Simulation summary

Compound & Case & Method & Remark & Energy of the initial state relative to the neutral dangling bond alone, H2 in the gas and an electron at the conduction edge of Si0.75Ge0.25 [eV] \\
\hline
SiO$_2$ on pseudomorphic Si$_{0.75}$Ge$_{0.25}$(001) with the in-plane lattice constant of Si & Si dangling bond (backed by two Si and one Ge, a model of the Pb1 centre) near the interface, 1.0 Å into the Si0.75Ge0.25 from interface 1, total charge -1, reaction: Si-H + H in a bond of the channel → bare Si + H2 & r²SCAN & one path at one site in one model; the bonds that change differ from those named; the reactants have a lower arrangement; the same calculation in HSE06 missed its lab check & -0.01 \\